Computed values

Q: What does r2SCAN+rVV10 shifted to the HSE06 gap give for orthorhombic Br4Na2Sr (Imma, #74)?
A: The refractive index at long wavelengths is 1.65, the electronic permittivity is 2.73, the refractive index at 589 nm is 1.68, the birefringence at long wavelengths is 0.014, the birefringence at 589 nm is 0.015 and the Abbe number is 36.

Q: What does r2SCAN+rVV10 shifted to the HSE06 gap give for monoclinic Ac2Cs3NpS6 (C2/m, #12)?
A: The refractive index at long wavelengths is 2.12, the electronic permittivity is 4.51, the refractive index at 589 nm is 2.29, the birefringence at long wavelengths is 0.121, the birefringence at 589 nm is 0.245 and the onset of direct absorption at 1 per μm is 2.22 eV.